Calculated properties

When Cu2SnS3 in Cc is calculated with DFT-r2SCAN, the nearest neighbours (Cu–S) is 2.29 Å and the nearest neighbours (Sn–S) is 2.41 Å.

When C8H7CdFO6 in P-1, triclinic is calculated with r2SCAN+rVV10, the nearest neighbours (H–O) is 0.97 Å, the nearest neighbours (H–C) is 1.08 Å, the nearest neighbours (C–O) is 1.25 Å, the nearest neighbours (C–F) is 1.34 Å, the nearest neighbours (C–C) is 1.38 Å and the nearest neighbours (Cd–O) is 2.24 Å.